Within r²SCAN ΔSCF on r²SCAN+rVV10 geometries, a surface Mo atom (bonded to 10 Mo, and to N of the adsorbate; level with the adsorbate-free surface's top heavy atom; one of 3 alike) beside intact adsorbed N2O on bare Mo(110) (coverage 0.89 per nm²) (remark: at best metastable, as a reacted form is lower) is found to have a BE(Mo 3d5/2) relative to the Fermi edge with single-line experimental calibration of 227.82 eV, a molybdenum 3d5/2 core-electron binding energy shift (ΔCEBE) from the same level in the substrate of -0.08 eV, an initial-state component of the Mo 3d5/2 binding energy shift with respect to the substrate line of 0.05 eV and a core-hole screening contribution to the Mo 3d5/2 BE shift relative to the substrate signal of -0.13 eV.